Simulation summary

## SnMnRb2Se4 (Fddd, no. 70)
r2SCAN+rVV10 results
magnitude of e²qQ/h at the Mn site: 3.74 MHz
highest NQR transition frequency for Mn: 1.11 MHz
Vzz at the Sn nucleus: 1.73 ×10²¹ V/m²
(Vxx − Vyy)/Vzz at the Sn site: 0.48
Vzz at the Se nucleus: 29.0 ×10²¹ V/m²
(Vxx − Vyy)/Vzz at the Se site: 0.42

## AlSr3Na3Sb4 (P63mc, no. 186)
r2SCAN+rVV10 results
magnitude of e²qQ/h at the Sr site: 15.7 MHz
highest NQR transition frequency for Sr: 2.39 MHz
Vzz at the Al nucleus: 1.11 ×10²¹ V/m²
(Vxx − Vyy)/Vzz at the Al site: 0.00
magnitude of e²qQ/h at the Al site: 3.94 MHz
highest NQR transition frequency for Al: 1.18 MHz

## In3PtK3O8 (R-3m, no. 166)
r²SCAN results
magnitude of e²qQ/h at the In site: 187 MHz
highest NQR transition frequency for In: 31.2 MHz

## NbBaO2N (P4/mmm, no. 123)
r²SCAN results
magnitude of e²qQ/h at the Nb site: 148 MHz
highest NQR transition frequency for Nb: 24.7 MHz
Vzz at the O nucleus: -3.46 ×10²¹ V/m²
(Vxx − Vyy)/Vzz at the O site: 0.47
magnitude of e²qQ/h at the O site: 2.14 MHz
highest NQR transition frequency for O: 0.619 MHz

## C4H8N2NiO6 (P21/c)
r2SCAN+U+rVV10 results
magnitude of e²qQ/h at the Ni site: 7.54 MHz
highest NQR transition frequency for Ni: 3.94 MHz

## Zn4Cu3Ti (P4/mmm, no. 123)
r²SCAN results
magnitude of e²qQ/h at the Zn site: 5.74 MHz
highest NQR transition frequency for Zn: 1.70 MHz

## NbLaCa2O6 (Pc, no. 7)
r²SCAN results
magnitude of e²qQ/h at the Nb site: 23.0 MHz
highest NQR transition frequency for Nb: 3.67 MHz

## Na2In2B2P4O16(OH)2 (P21/c)
r²SCAN results
magnitude of e²qQ/h at the In site: 21.4 MHz
highest NQR transition frequency for In: 3.26 MHz
Vzz at the H nucleus: 4.07 ×10²¹ V/m²
(Vxx − Vyy)/Vzz at the H site: 0.12
magnitude of e²qQ/h at the H site: 0.281 MHz
highest NQR transition frequency for H: 0.219 MHz

## Y6ZnSe3S2 (C2/m)
r²SCAN results
magnitude of e²qQ/h at the S site: 0.894 MHz
highest NQR transition frequency for S: 0.450 MHz

## ZnCu2Pt (Pmmn, no. 59)
r²SCAN results
magnitude of e²qQ/h at the Zn site: 6.56 MHz
highest NQR transition frequency for Zn: 1.80 MHz

## GaNiIr2 (P4/mmm, no. 123)
r²SCAN results
magnitude of e²qQ/h at the Ga site: 7.33 MHz
highest NQR transition frequency for Ga: 3.66 MHz

## Ga3Ca (P63/mmc, no. 194)
r²SCAN results
magnitude of e²qQ/h at the Ga site: 4.43 MHz
highest NQR transition frequency for Ga: 2.25 MHz